Simulation summary

At the DFT-PBEsol level, ordered W$_{0.75}$Mo$_{0.25}$ (P4/nmm, no. 129) (on the lattice of Ta3Mo) (remark: doubtful) shows an electronic density of states near the Fermi level (within about 0.2 eV) of 0.489 states/eV per atom.

At the rev-vdW-DF2 level, Mg$_4$IrCu (I422, no. 97) shows an electronic density of states near the Fermi level (within about 0.2 eV) of 0.223 states/eV per atom.

According to DFT (LDA), MgTiIrRh (F$\bar{4}$3m, no. 216) has an electronic density of states near the Fermi level (within about 0.2 eV) of 0.127 states/eV per atom, a G$_H$ of 103.0 GPa, an E$_{VRH}$ of 265.9 GPa, a C11 of 341.7 GPa, a C12 of 145.9 GPa and a C44 of 106.6 GPa.

According to DFT-PBEsol, Ca$_4$CuZn (P4/mmm, no. 123) has an electronic density of states near the Fermi level (within about 0.2 eV) of 0.945 states/eV per atom, a G$_H$ of 16.82 GPa, an E$_{VRH}$ of 41.98 GPa, a C11 of 57.31 GPa, a C12 of 13.32 GPa and a C13 of 16.30 GPa.

According to HSEsol, Zr$_3$Ag$_3$Cu$_2$ (P$\bar{6}$2m, no. 189) has an electronic density of states near the Fermi level (within about 0.2 eV) of 0.753 states/eV per atom.

At the LAK level, TaMo$_8$ (I4/mmm, no. 139) (at 3 GPa) shows an electronic density of states near the Fermi level (within about 0.2 eV) of 0.460 states/eV per atom.

At the HISS+SOC level, YZr$_2$Cu (P4mm, no. 99) shows an electronic density of states near the Fermi level (within about 0.2 eV) of 0.650 states/eV per atom and an average Fermi velocity of 3.321 10⁵ m/s.

At the DFT-PBEsol level, InScO$_2$ (R$\bar{3}$m, no. 166) shows an electronic density of states near the Fermi level (within about 0.2 eV) of 0.254 states/eV per atom, an average Fermi velocity of 3.996 10⁵ m/s, a G$_H$ of 44.64 GPa, an E$_{VRH}$ of 119.4 GPa, a C11 of 166.6 GPa and a C12 of 71.82 GPa.